Simulation summary

[GFN1-xTB (tight binding)] Nb2Se in P4/nmm (remark: doubtful: it relaxed to a cell whose proportions differ from the given one's by over 8%): density of states within about 0.2 eV of the Fermi level = 1.266 states/eV per atom, shear modulus (Hill average) = 42.80 GPa, Young's modulus (Hill average) = 108.3 GPa, elastic constant C11 = 127.0 GPa, elastic constant C12 = 53.52 GPa, elastic constant C13 = 52.18 GPa
[WC] VPd3 in Pm-3m, -0.5% biaxial strain in the (001) plane: net magnetic moment = 0.31 μB per atom
[r2SCAN+D4] beta-tin Si in I41/amd (remark: doubtful): extinction coefficient at 589 nm = 4.375
[r2SCAN] Cr3Si-type SnMo3: formation energy = 0.06 eV per atom